When the etch step (*Si)3CH + CH3(g) → (*Si)3C• + CH4(g) (CH3• taking H) on 4H-SiC(000$\bar{1}$):H (1 H per top C) (simulation cell of 0.98 nm²) is calculated with r²SCAN+rVV10 (remark: on the hexagonally stacked one of this polytype's two terraces), the vacuum-referenced highest occupied eigenvalue of the slab prior to the step is -4.09 eV, the LUMO level of the slab before the etch step (E$_{vac}$ = 0) is -1.16 eV and the dipole change Δμ per cell along the outward surface normal (TS minus starting surface) is -0.05 e Å.
We ran r²SCAN+rVV10 on the etch step (*N)Si(OH)3 + H2O(g) + H2O(g) → *NH + H2O(g) + Si(OH)4(g) (H2O breaking the last Si-N back bond, with a second H2O as the proton's relay; once the site has reacted with 2 H2O; the site also has a dative bond to *NH2) on β-Si$_3$N$_4$(10$\bar{1}$0) slab capped with 4.5 NH$_2$/nm² and 4.5 NH/nm² (simulation cell of 1.32 nm²) and found that its vacuum-referenced highest occupied eigenvalue of the slab prior to the step is -5.02 eV, its LUMO level of the slab before the etch step (E$_{vac}$ = 0) is -0.95 eV, its position of the slab's highest occupied electronic level after the step and loss of any gaseous product (vacuum level set to zero) is -4.72 eV and its vacuum-referenced energy of the slab's lowest unoccupied state after reaction and desorption of any volatile product is -0.70 eV.